Calculated properties

[r²SCAN] heavily P-doped In2O3 (Ia-3) with 3.12% substitution on the In sublattice (9.5×10²⁰ cm⁻³), q = 0 dopants repeated periodically, site bonded to 6 O, r2SCAN lattice constants of the undoped host, site point group 2 (remark: not checked against measurements): mean nearest-neighbor distance of P = 1.999 Å, shortest nearest-neighbor distance of P = 1.556 Å, longest nearest-neighbor distance of P = 2.853 Å, displacement of P from the lattice site = 0.47 Å, mean nearest-neighbor distance of the replaced atom in the undoped host = 2.189 Å, mean linear lattice strain if the cell were freed = 0.177 %